DFT results

compound & space group & system & functional & remark & density of states within about 0.2 eV of the Fermi level [states/eV per atom] \\
\hline
Zn2Al7 & P-31m & (10-10) surface, 16.9 Å film & PBEsol & doubtful & 0.386 \\